DFT results

Formula & Symmetry & System & Functional & Remark & Result \\
\hline
isolated neutral C–V diatomic system & - & lowest state found, impact parameter b = 0, vs. E$_{cm}$ & scalar-relativistic MP2 & not checked against measurements & distance of closest approach r$_0$ at E = 1000 eV 0.3283 angstrom; distance of closest approach r$_0$ at E = 3000 eV 0.201 angstrom \\
α-cristobalite-type SiO$_2$(101) with a surface NH$_2$ concentration of 4.9 × 10¹⁸ m⁻² & - & surface N atom (bonded to 2 H and Si; 0.4 Å below the surface's top heavy atom; one of 4 alike) & PBEsol ΔSCF on r²SCAN+rVV10 geometries & its lab check passed, but had no case like this; one of several forms of this termination; the surface is metastable, as it has a lower form & N 1s binding energy (referenced to the vacuum level, calibrated to one measured line) 403.07 eV \\
LuSi & Cmcm, orthorhombic & complex of one Lu atom on an Si site and one Si vacancy & RPBE & the same calculation in r2SCAN missed its lab check on diffusion in compounds; a lower path may exist & b-axis migration barrier 3.67 eV; activation energy for diffusion along b (formation + migration), stoichiometric crystal at 300 °C 8.47 eV \\
Ir & Fm-3m & Cu-C pair (Cu on Ir's site and interstitial C), 108-site supercell, 4.33 Å apart, sharing 1 host neighbour, C beside 6 Ir & PBEsol on rescaled r²SCAN geometries & not checked against measurements & binding energy (positive for attraction) 0.049 eV \\
layered hexagonal (held flat) GaN with B on 6.25% of the cation sites & - & stress-free, one quasi-random Ga45B3N48 cell & DFT-PBEsol & the same calculation in HSE06 missed its lab check & calculated VBM–CBM gap (counting any defect levels) 1.75 eV \\
diamond cubic Si & - & substitutional Sc (Sc$_\text{Si}$), lowest-energy configuration for each charge state & DFT-HSE06 & - & CTL (0/-1) referenced to the valence band edge, cell volume changed hydrostatically by -1.5% 0.390 eV; CTL (0/-1) referenced to the valence band edge, cell volume changed hydrostatically by +1.5% 0.340 eV; charge transition level ε(0/-1) relative to the VBM at -2% biaxial strain in the (001) plane, most favorable defect orientation 0.347 eV; charge transition level ε(0/-1) relative to the VBM at +2% biaxial strain in the (001) plane, most favorable defect orientation 0.174 eV; ε(0/-1) − E$_{VBM}$ for the lowest-energy orientation under [110] uniaxial stress at -1% strain 0.308 eV; ε(0/-1) − E$_{VBM}$ for the lowest-energy orientation under [110] uniaxial stress at +1% strain 0.317 eV \\
reaction SiHFI(g) → SiFI(g) + H(g) & - & - & r²SCAN-D4//ωB97X-D3(BJ) & not checked against measurements & bond dissociation energy at 0 K 2.15 eV \\
amorphous HfO2 with 6.7 OH per nm² & - & reaction O-H* + MoCl5 → O-MoCl4* + HCl at a full inhibitor layer of butylphosphonic acid (bound by BuPO3H2 + OH* → PC4H10O3* + H2O; 3.3 per nm²), less one molecule per cell,, 1.19 nm² cell & rev-vdW-DF2//r²SCAN+rVV10 & not checked against measurements; from a constrained structure, not a true saddle; one patch of a glass that a learned potential made & TS energy relative to separated reactants -0.64 eV; barrier height measured from the adsorbed state 0.54 eV; ΔE$_{TS}$, inhibited minus uninhibited surface, each at its best site 0.99 eV \\
pristine W(110) & - & phenol adsorbed, cell footprint 1.13 nm² & transition-state theory on optB88-vdW//r²SCAN+rVV10 & not checked against measurements & Arrhenius activation energy for molecular desorption (250 °C) 2.43 eV; common logarithm of k$_{des}$ in s⁻¹ for the molecularly adsorbed species leaving intact at 150 °C -10.0; common logarithm of k$_{des}$ in s⁻¹ for the molecularly adsorbed species leaving intact at 250 °C -4.4; common logarithm of k$_{des}$ in s⁻¹ for the molecularly adsorbed species leaving intact at 350 °C -0.7; common logarithm of k$_{des}$ in s⁻¹ for the molecularly adsorbed species leaving intact at 450 °C 2.0 \\
the gas-phase oxidative addition CuCl + H2O → CuH(OH)Cl & - & - & PBE0-D3(BJ)//ωB97X-D3(BJ) & the same calculation in ωB97M-V missed its lab check on activation energies & 298 K activation enthalpy for the triplet channel measured from the separated-reactant asymptote 261.7 kJ mol⁻¹ \\
Co substituting for Si at the coincidence interface of B20 CoSi(001) with Ru(0001) & - & most stable site, one antisite atom per 0.96 nm², matched at 5:15 surface cells, rotated by 11.6°, Ru strained by 2.5% and -1.4% & DFT-r2SCAN & an idealized interface, with no sites tried inside the Ru; the host has moments that may be an artifact; the interface was relaxed in a higher electronic state & minimum Co-Co interatomic distance measured from the antisite atom 2.26 angstrom; shortest Co-Si bond length at the antisite atom 2.36 angstrom; shortest Co-Ru bond length at the antisite atom 2.77 angstrom; Co-antisite Bader charge 0.11 e; local magnetic moment (Hirshfeld) on the Co antisite atom 1.69 Bohr magnetons; Voronoi atomic volume of the antisite Co atom 11.6 Å³ \\
gas-phase EI fragmentation pathway PtF$_3$ + e⁻ → PtF$_2$ + F⁺ + 2e⁻ & - & - & B2GP-PLYP-D3(BJ)//ωB97X-D3(BJ) & not checked against measurements & thermochemical threshold at 0 K 19.56 eV \\